| Crystal | Symmetry | System | Functional | Remark | Core-level S 2p binding-energy shift (relative to the perfect crystal) [eV] | Initial-state part of the S 2p shift (relative to the perfect crystal) [eV] | Final-state (screening) part of the S 2p shift (relative to the perfect crystal) [eV] |
|---|---|---|---|---|---|---|---|
| 2H-MoS2 | #194 | fluorine replacing sulfur (FS), 2H polytype, at the measured lattice, charge +1, atom: S with 3 Mo at 2.38 to 2.41 Å, 4.2 Å from the defect | r2SCAN ΔSCF | such values missed their lab check, which had only other elements | 0.50 | 0.51 | -0.01 |